First-principles data

Ho₆O₁₂W in R3̄; DFT (r2SCAN); mean Bader charge on holmium atoms: 2.20 e; mean Bader charge on tungsten atoms: 3.17 e; mean Bader charge on oxygen atoms: -1.36 e
Hf4NbRu5 in P4/mmm; DFT (r2SCAN); mean Bader charge on hafnium atoms: 1.57 e; mean Bader charge on niobium atoms: 1.14 e; mean Bader charge on ruthenium atoms: -1.49 e
B₃Mo₅ in I4/mcm; DFT (r2SCAN); mean Bader charge on molybdenum atoms: 0.60 e; mean Bader charge on boron atoms: -1.00 e
CuEr₃GeS₇ in P6₃; DFT (r2SCAN); mean Bader charge on erbium atoms: 1.99 e; mean Bader charge on copper atoms: 0.38 e; mean Bader charge on germanium atoms: 1.43 e; mean Bader charge on sulfur atoms: -1.11 e
cubic Cl₃KMg; DFT (r2SCAN); mean Bader charge on potassium atoms: 0.90 e; mean Bader charge on magnesium atoms: 1.75 e; mean Bader charge on chlorine atoms: -0.88 e
CePd₂Zn₃ in P6/mmm; DFT (r2SCAN); mean Bader charge on cerium atoms: 1.50 e; mean Bader charge on palladium atoms: -0.78 e; mean Bader charge on zinc atoms: 0.02 e
MgOSc₄ in C2/c; DFT (r2SCAN); mean Bader charge on scandium atoms: 0.55 e; mean Bader charge on magnesium atoms: -0.63 e; mean Bader charge on oxygen atoms: -1.58 e
As₂BaTh in R3̄m; r2SCAN+rVV10; mean Bader charge on barium atoms: 1.33 e; mean Bader charge on thorium atoms: 2.03 e; mean Bader charge on arsenic atoms: -1.68 e
LiS₅Y₄ in I4/m; DFT (r2SCAN); mean Bader charge on lithium atoms: 0.91 e; mean Bader charge on yttrium atoms: 1.80 e; mean Bader charge on sulfur atoms: -1.62 e
SrLaIn6 in Pmm2; DFT (r2SCAN); mean Bader charge on strontium atoms: 1.32 e; mean Bader charge on lanthanum atoms: 1.33 e; mean Bader charge on indium atoms: -0.44 e
VSbS3 in Pnma; r2SCAN+rVV10; mean Bader charge on vanadium atoms: 1.50 e; mean Bader charge on antimony atoms: 1.28 e; mean Bader charge on sulfur atoms: -0.93 e
CoCr₂Ir₅ in Amm2; DFT (r2SCAN); mean Bader charge on chromium atoms: 1.07 e; mean Bader charge on cobalt atoms: 0.34 e; mean Bader charge on iridium atoms: -0.50 e
Sr(AsF6)(BF4) in Pnma; DFT (r2SCAN); mean Bader charge on strontium atoms: 1.81 e; mean Bader charge on boron atoms: 2.53 e; mean Bader charge on arsenic atoms: 3.29 e; mean Bader charge on fluorine atoms: -0.76 e
β-B₄MnO₇; r2SCAN+U; mean Bader charge on manganese atoms: 1.59 e; mean Bader charge on boron atoms: 2.44 e; mean Bader charge on oxygen atoms: -1.62 e
Ta2NbZn in P21/m; DFT (r2SCAN); mean Bader charge on tantalum atoms: 0.05 e; mean Bader charge on niobium atoms: 0.38 e; mean Bader charge on zinc atoms: -0.48 e
Ba3SrSb2O9 in P-3m1; DFT (r2SCAN); mean Bader charge on barium atoms: 1.60 e; mean Bader charge on strontium atoms: 1.58 e; mean Bader charge on antimony atoms: 3.00 e; mean Bader charge on oxygen atoms: -1.38 e